{"compound": "amorphous SiO2 with 4.1 OH/nm²", "system": "GeCl4 adsorbed, at a gas pressure of 10 Pa, in a 1.45 nm² simulation cell", "method": "transition-state theory on HSE06-D3(BJ)//r2SCAN+rVV10", "remark": "not checked against measurements; one patch of a glass that a learned potential made; the reference surface relaxed to a lower form; the slab has a lower form", "log10 of the equilibrium fractional coverage by the intact molecule at 250 °C, ignoring reactions": -5.4}
{"compound": "bare Ru(0001) slab", "system": "bis(ethylcyclopentadienyl)ruthenium adsorbed on a full inhibitor layer of aniline (bound by aniline → C6H6N* + ½ H2; 1.9 per nm²), less one molecule per cell,, at a gas pressure of 10 Pa, in a 1.57 nm² simulation cell", "method": "transition-state theory on rev-vdW-DF2//r2SCAN+rVV10", "remark": "not checked against measurements; with estimated vibrations", "log10 of the equilibrium fractional coverage by the intact molecule at 250 °C, ignoring reactions": 0.0}